Crystal & System & Method & Remark & Result \\
\hline
reaction Cu(P(CH3)3)(Cp)* → Cu(cyclo[CCHCHCHCH])(P(CH3)3)* + H* on Al-terminated θ-CuAl2(001) precovered with 6.0 C2H5 per nm² & slab cell with a surface area of 1.83 nm² & rev-vdW-DF2 & the barrier may be too high, as the path starts above the reactants' lowest state; the surface itself rearranges; the layer rearranges into a higher form than its reference, and a lower one may exist; the search may have missed a lower arrangement of the layer & C-H distance in the transition state (breaking bond) 1.65 Å; magnitude of the transition state's imaginary frequency (rigid slab) 1100 cm-1; zero-point correction to the forward barrier -0.18 eV \\
the reaction Ru(cymene)(chd)* → Ru(cyclo[C(CH(CH2)(CH3))CHCHC(CH3)CHCH])(chd)* + H* on Ru(10-15) precovered with 5.9 CO per nm² & 1.69 nm² cell, chd: 1,3-cyclohexadiene, cymene: p-cymene & rev-vdW-DF2 & - & C-H distance in the transition state (breaking bond) 1.57 Å; magnitude of the transition state's imaginary frequency (rigid slab) 869 cm-1; net Bader charge on the adsorbate in the transition state -0.24 e; zero-point correction to the forward barrier -0.11 eV \\
CH(ads) → C(ads) + H(ads) on Ir(100) & - & rev-vdW-DF2 & - & C-H distance in the transition state (breaking bond) 1.46 Å; magnitude of the transition state's imaginary frequency (rigid slab) 961 cm-1; net Bader charge on the adsorbate in the transition state -0.49 e; zero-point correction to the forward barrier -0.14 eV \\
reaction Co(iPr-dad)2* → Co(CH3CH(CH3)NCHCNCH(CH3)CH3)(iPr-dad)* + H* on Si-terminated CoSi2(111) precovered with 6.1 H per nm² & 1.49 nm² cell, iPr-dad: 1,4-diisopropyl-1,4-diazabutadiene & rev-vdW-DF2 & - & C-H distance in the transition state (breaking bond) 1.48 Å; magnitude of the transition state's imaginary frequency (rigid slab) 1082 cm-1; net Bader charge on the adsorbate in the transition state -0.39 e; zero-point correction to the forward barrier -0.15 eV \\
surface reaction CH$_3$CH(CH$_3$)OH_ads → CH$_3$CH(CH$_2$)OH_ads + H_ads on Mo(110) with 1.7 × 10¹⁴ cm⁻² of preadsorbed C$_6$H$_6$ & slab cell with a surface area of 1.75 nm² & rev-vdW-DF2 & - & C-H distance in the transition state (breaking bond) 1.53 Å; magnitude of the transition state's imaginary frequency (rigid slab) 1093 cm-1; net Bader charge on the adsorbate in the transition state -0.46 e; zero-point correction to the forward barrier -0.19 eV \\
reaction CH4* → CH3* + H* on Al-terminated γ-TiAl(110) precovered with 4.4 Al(CH3) per nm² & slab cell with a surface area of 1.37 nm² & rev-vdW-DF2 & - & C-H distance in the transition state (breaking bond) 1.53 Å; magnitude of the transition state's imaginary frequency (rigid slab) 1221 cm-1; net Bader charge on the adsorbate in the transition state -0.93 e; zero-point correction to the forward barrier -0.16 eV \\